Au2InSb2 (P63/mmc) (on the lattice of Au2InBi2) was studied in MVS (remark: doubtful), where its mean density of states in a window of roughly ±0.2 eV centred on E_F equals 0.390 states/eV per atom.

tin ditelluride (R-3m, no. 166) was studied in DFT (LDA), where its mean density of states in a window of roughly ±0.2 eV centred on E_F equals 0.697 states/eV per atom and its average electron speed at the Fermi level equals 5.862 10⁵ m/s.

Sc4Ag2MgAl (R-3m) was studied in BLYP, where its mean density of states in a window of roughly ±0.2 eV centred on E_F equals 1.147 states/eV per atom.

Within MS1, InGeSb (R3m, no. 160) is found to have a mean density of states in a window of roughly ±0.2 eV centred on E_F of 0.399 states/eV per atom and an average electron speed at the Fermi level of 9.513 10⁵ m/s.